First-principles data

- platinum monosilicide in F4̄3m: PBE (remark: doubtful: it includes the strain energy of another functional's geometry) E − E(Pnma) 264.1 meV per atom